{"formula": "Ti₃Mo", "sg": "P4/nmm", "xc": "MACE-MPA-0 (machine-learned potential)", "remark": "without LO-TO splitting", "highest zone-center phonon [cm-1]": 249}
{"formula": "ordered Cd₀.₅Hg₀.₅S₀.₅Te₀.₅", "sg": "Pmm2", "case": "biaxially strained by +1.6% in the (001) plane, cell otherwise fixed", "xc": "PBEsol0", "remark": "doubtful: the run may have ended in a false, metastable or unconverged electronic or spin state", "calculated band gap [eV]": 0.19}